Calculated properties

## monoclinic HfO$_2$ (P2$_1$/c, no. 14), Nb$_{\mathrm{Hf}}$–S$_{\mathrm{O}}$ pair, charge -1, spin 1, on the O site with 3 Hf at a mean 2.08 Å, about C1 symmetry, nucleus: O with 2 Hf at 2.02 to 2.05 Å and 1 Nb at 2.16 Å, 2.16 Å from the atom with the most spin
HSE06 results
¹⁷O hyperfine coupling (A$_{xx}$ + A$_{yy}$ + A$_{zz}$)/3: 2.00 MHz
¹⁷O dipolar hyperfine coupling T (A∥ = a$_{iso}$ + 2T): -1.49 MHz
net spin within the atom's Voronoi cell: 0.058 electrons
N$_s$↑ − N$_s$↓ in the atom's PAW sphere: -0.001 electrons
integrated p spin density inside the atomic PAW sphere: 0.008 electrons